Q: What does rev-vdW-DF2 give for Me-amd adsorbed on Sc/Si-terminated ScSi(010) (axes c < a < b) (Me-amd: N,N'-dimethylacetamidinate) (remark: this method missed its lab check; the program warned about an electronic state)?
A: The E$_f$ [CH$_4$(g)/NH$_3$(g)/H$_2$(g) reference] is 2.00 eV.

Task: estimate the rev-vdW-DF2 result for CNH* on Si/Ti-terminated Ti$_5$Si$_3$(0001) (remark: this method missed its lab check; the program warned about an electronic state).
Answer: E$_f$ [CH$_4$(g)/NH$_3$(g)/H$_2$(g) reference] 0.12 eV

Task: estimate the HISS result for an O vacancy in amorphous In-Ga-Zn oxide (In:Ga:Zn = 2:1:3) (mean over sites, Fermi level at the conduction band minimum, against ½O2) (remark: a learned potential made the glass; not checked against measurements; some of its traps are shallow in r2SCAN, and may ionise in a larger cell).
Answer: formation energy in charge state 0 3.86 eV

Task: estimate the optB88-vdW//rev-vdW-DF2 result for Ru(PF3)4 adsorbed on Ru/Si-terminated CsCl-type RuSi(110) (remark: the same calculation in rev-vdW-DF2 missed its lab check).
Answer: formation energy w.r.t. Ru(s) + HF(g) + PH$_3$(g) + H$_2$(g) -9.55 eV

Task: estimate the rev-vdW-DF2 result for EtCp adsorbed on Ni(111) (remark: this method missed its lab check).
Answer: formation energy ΔE$_f$ with respect to gaseous CH$_4$ and H$_2$ 5.21 eV

Q: What does rev-vdW-DF2 give for BHOC(CH$_3$)(CHC(CH$_3$)(O)) adsorbed on the Co (0001) facet (remark: this method missed its lab check)?
A: The formation energy w.r.t. BH$_3$(g) + H$_2$O(g) + CH$_4$(g) + H$_2$(g) is 2.21 eV.

Task: estimate the HSE result for F on O's site in amorphous InGaZnO4 of low density (5.53 g/cm³) (at an O site originally bonded to Ga at 1.86 Å, Zn at 1.96 Å, In at 2.11 Å, Fermi level at the conduction band minimum, against ½F2 and ½O2) (remark: a learned potential made the glass; not checked against measurements; one site in one model).
Answer: formation energy in charge state +1 -0.83 eV

Q: What does r²SCAN give for vacant O site near the boundary between non-crystalline Al$_2$O$_3$ and non-crystalline InGaZn$_4$O$_7$ (0.2 Å into the amorphous Al2O3 from interface 1, at a site bonded to 1 Al + 1 Ga + 2 Zn, Fermi level at the VBM of amorphous InGaZn4O7, against O2 molecules) (remark: one site in one model; not converged with the cell's size; not checked against measurements)?
A: The defect formation energy in charge state 0 is 4.83 eV.

Task: estimate the HSE result for the +2 charge state of a peroxide created by self-trapping of holes in a-In-Zn-O (In-to-Zn ratio of 1 to 5) (on atoms within a few Å of an O site at the top of the valence band, originally bonded to Zn at 1.90 Å, Zn at 1.98 Å, Zn at 1.98 Å, Zn at 2.18 Å, Zn at 2.29 Å, Fermi level at the conduction band minimum, against the perfect film) (remark: a learned potential made the glass; not checked against measurements, and a related check on crystals missed; one site in one model).
Answer: formation energy in charge state +2 2.72 eV

Task: estimate the r2SCAN+rVV10//rev-vdW-DF2 result for cyclo[C(CHCH3)CHCHCHCHCH] adsorbed on Ru(0001) precovered with 2.0 CN per nm² (1.02 nm² cell) (remark: the same calculation in rev-vdW-DF2 missed its lab check on clean surfaces).
Answer: formation energy ΔE$_f$ with respect to gaseous CH$_4$ and H$_2$ 5.36 eV and coverage-induced change in adsorption energy from the clean surface (positive if weaker) -0.18 eV

Task: estimate the HISS result for interstitial H near the interface of Hf0.5Zr0.5O2/SiO2 on Si(001) (1.0 Å into the Si from interface 1, the upper (001) face of Si against SiO2, bonded to 2 Si at charge +1, bonded to 1 Si at charge -1, Fermi level at the VBM of Si, against H2 molecules) (remark: one site in one model; a lower state of another sort isn't counted; not checked against measurements).
Answer: defect formation energy in charge state 0 1.68 eV

Task: estimate the optB88-vdW//rev-vdW-DF2 result for Mo(CH3C(CH2)(CH3)N)((CH3)3CN) adsorbed on Mo(111) (remark: the same calculation in rev-vdW-DF2 missed its lab check).
Answer: formation energy w.r.t. Mo(s) + CH$_4$(g) + NH$_3$(g) + H$_2$(g) 2.37 eV

Q: What does optB88-vdW//rev-vdW-DF2 give for CH$_3$C(O)CHC(CH$_2$)O* on B-precovered Rh(111), 23.5 B nm⁻² (1.57 nm² cell) (remark: the same calculation in rev-vdW-DF2 missed its lab check on clean surfaces; the surface itself rearranges; the layer has a lower arrangement that the search missed; the search may have missed a lower arrangement of the layer)?
A: The E$_f$ [CH$_4$(g)/H$_2$O(g)/H$_2$(g) reference] is 2.25 eV.

Task: estimate the optB88-vdW//rev-vdW-DF2 result for surface-bound Mo(NH$_2$)(PF$_3$)$_2$ on (001)-oriented, Mo/N-terminated beta-phase Mo$_2$N (remark: the same calculation in rev-vdW-DF2 missed its lab check; some starts fell apart, so it may be short-lived).
Answer: E$_f$ [Mo(s)/HF(g)/PH$_3$(g)/NH$_3$(g)/H$_2$(g) references] -6.16 eV

Task: estimate the HISS result for an S vacancy near the a-SiO$_2$/monolayer-MoS$_2$ interface (1.5 Å into the monolayer MoS2 from interface 2, at a site bonded to 3 Mo, Fermi level at the VBM of monolayer MoS2, against orthorhombic S8) (remark: one site in one model; the defect moves or rebonds away from this site; not converged with the cell's size; not checked against measurements).
Answer: defect formation energy in charge state +1 2.98 eV

Task: estimate the r2SCAN+rVV10//rev-vdW-DF2 result for cyclo[CH$_2$CH$_2$CH$_2$CH$_2$CH](ads) on Ir(111) (remark: the same calculation in rev-vdW-DF2 missed its lab check).
Answer: formation energy ΔE$_f$ with respect to gaseous CH$_4$ and H$_2$ 3.48 eV

Q: What does HISS give for vacant O site near the boundary between non-crystalline HfO$_2$ and non-crystalline InGaZn$_4$O$_7$ (4.0 Å into the amorphous InGaZn4O7 from interface 2, at a site bonded to 1 Ga + 2 Zn, Fermi level at the VBM of amorphous InGaZn4O7, against O2 molecules) (remark: one site in one model; includes a wider rearrangement of the stack; not converged with the cell's size; a lower structure may be missing; not checked against measurements)?
A: The defect formation energy in charge state +2 is -2.86 eV.

Q: What does HISS give for a silicon monovacancy near the interface of SiO$_2$ with the (110) face of silicon (8.6 Å into the Si from interface 1, at a site bonded to 4 Si, Fermi level at the VBM of Si, against Si) (remark: one site in one model; not checked against measurements)?
A: The defect formation energy in charge state +2 is 4.30 eV, the defect formation energy in charge state +1 is 4.30 eV, the defect formation energy in charge state 0 is 4.68 eV, the defect formation energy in charge state -1 is 5.64 eV and the defect formation energy in charge state -2 is 6.91 eV.

Task: estimate the rev-vdW-DF2 result for Ti(HN(CH3)2)(N(CH3)2)(NH2) adsorbed on N/Ti-terminated TiN(100) (remark: this method missed its lab check).
Answer: formation energy w.r.t. Ti(s) + CH$_4$(g) + NH$_3$(g) + H$_2$(g) 0.83 eV

Q: What does r2SCAN+rVV10//rev-vdW-DF2 give for CHCHCHCHCHCH* on Cu(111) (remark: the same calculation in rev-vdW-DF2 missed its lab check)?
A: The formation energy ΔE$_f$ with respect to gaseous CH$_4$ and H$_2$ is 8.02 eV.

Task: estimate the HSE result for Cl on O's site in amorphous In-Zn oxide (In:Zn = 5:1) (at an O site originally bonded to Zn at 1.90 Å, In at 2.09 Å, In at 2.22 Å, Fermi level at the conduction band minimum, against ½Cl2 and ½O2) (remark: a learned potential made the glass; not checked against measurements; one site in one model).
Answer: formation energy in charge state +1 0.70 eV

Task: estimate the HSE result for one F atom replacing one O atom in amorphous In-Zn oxide (In:Zn atomic ratio 1:1) (at an O site originally bonded to Zn at 1.93 Å, Zn at 1.95 Å, In at 2.05 Å, Zn at 2.18 Å, Fermi level at the conduction band minimum, against ½F2 and ½O2) (remark: a learned potential made the glass; not checked against measurements; one site in one model; includes a lasting rearrangement of the glass).
Answer: formation energy in charge state -1 3.57 eV

Task: estimate the optB88-vdW//rev-vdW-DF2 result for SiCl adsorbed on (100)-oriented, Co/Si-terminated CoSi after prior adsorption of 10.2 O atoms per nm² (1.17 nm² cell) (remark: the same calculation in rev-vdW-DF2 missed its lab check on clean surfaces; the surface itself rearranges; the layer rearranges into a lower form than its reference; an adsorbed state may be short-lived; the layer has a lower arrangement that the search missed; may include a further rebuilding of the surface).
Answer: E$_f$ [SiH$_4$(g)/HCl(g)/H$_2$(g) reference] -1.69 eV and coverage-induced change in adsorption energy from the clean surface (positive if weaker) -0.29 eV

Q: What does HSE06 (relaxed in HSE06) give for interstitial F in amorphous In-Ga-Zn oxide (In:Ga:Zn = 3:1:1) (at a site where it rests at charge -1 as a fluoride ion, with F bonded to In at 2.15 Å, In at 2.27 Å, Fermi level at the conduction band minimum, against ½F2) (remark: a learned potential made the glass; not checked against measurements; one site in one model)?
A: The formation energy in charge state -1 is -3.17 eV.